First-principles data

B2 ZnAg / PET-OMat-S (machine-learned potential) / heat of formation -0.05 eV atom⁻¹ [lab value: formation enthalpy = -0.0325 eV/atom (β-brass (B2), 298 K)]
CrTaC2 (space group R-3m) / DFT-LDA (remark: doubtful: it includes the strain energy of another functional's geometry) / heat of formation -0.20 eV atom⁻¹
CdZn₂O₃ (space group P3m1) / r2SCAN meta-GGA / heat of formation -1.46 eV atom⁻¹
K2TaBiO6 (space group Amm2) / r²SCAN+D3(BJ)-ATM / heat of formation -2.10 eV atom⁻¹
Zr₃VS₈, sheet / PET-OMat-S (machine-learned potential) / heat of formation -1.33 eV atom⁻¹
SnGe₂S₃ (space group I4/mmm) / DFT-LDA / heat of formation -0.36 eV atom⁻¹
InAuO (space group Pma2) / rev-vdW-DF2 / heat of formation -0.35 eV atom⁻¹
Al₆O (space group R3̄m) / r2SCAN meta-GGA / heat of formation -0.52 eV atom⁻¹
AgAlZr₂O₆ (space group P4/mmm) / DFT (PBEsol) (remark: doubtful: it includes the strain energy of another functional's geometry) / heat of formation -2.16 eV atom⁻¹
InBN₂ (space group Pmm2) / PET-MAD-S 1.6 (machine-learned potential) (remark: doubtful: it includes the strain energy of another functional's geometry) / heat of formation -0.05 eV atom⁻¹
TiGe₂TaO₆ (space group P4/mmm) / DFT-LDA (remark: doubtful: it includes the strain energy of another functional's geometry) / heat of formation -2.30 eV atom⁻¹
KBiHf₂O₆ (space group Fm3̄m) / DFT (PBEsol) / heat of formation -2.60 eV atom⁻¹
ordered Ga₀.₅Al₀.₅N (space group P3m1), P3m1-type order, 17% pairs of dissimilar atoms / PBEsol+D3 (remark: doubtful: it includes the strain energy of another functional's geometry) / heat of formation -1.03 eV atom⁻¹
LiTi3Se6 (space group P-3m1) / PBE+D3(BJ) / heat of formation -1.19 eV atom⁻¹
Mo₂Co₃Ni₃ (space group Pmmm) / r2SCAN meta-GGA (remark: doubtful: it includes the strain energy of another functional's geometry) / heat of formation 0.15 eV atom⁻¹
CsAgCl₂ (space group P3̄m1) / PET-OMat-S (machine-learned potential) / heat of formation -1.26 eV atom⁻¹
KTaO2S (space group P4mm) / DFT (PBEsol) / heat of formation -2.20 eV atom⁻¹
W₄FeNiB₄ (space group C2/m) / DFT-LDA (remark: doubtful: it includes the strain energy of another functional's geometry) / heat of formation -0.52 eV atom⁻¹
Tm₃Co₃Bi₄ (space group I4̄3d) / DFT (PBE) / heat of formation -0.31 eV atom⁻¹
ordered Ge₀.₂₅Sn₀.₇₅O (space group P4mm) / SevenNet-l3i5 (machine-learned potential) (remark: doubtful: it includes the strain energy of another functional's geometry) / heat of formation -1.18 eV atom⁻¹
ScHfMn4 (space group F-43m) / rev-vdW-DF2 (remark: doubtful: it includes the strain energy of another functional's geometry) / heat of formation -0.24 eV atom⁻¹
Ru4Ir3 (space group R-3m) / PET-OMat-S (machine-learned potential) / heat of formation 0.01 eV atom⁻¹
CuO (space group Fm-3m) / DFT (PBEsol) (remark: doubtful) / heat of formation -0.51 eV atom⁻¹ [lab value: CuO (tenorite, C2/c): formation enthalpy = -157.3 kJ/mol, or -0.8152 eV/atom (298 K)]
LiSrTiH₆ (space group F4̄3m) / DFT (PBEsol) / heat of formation -0.20 eV atom⁻¹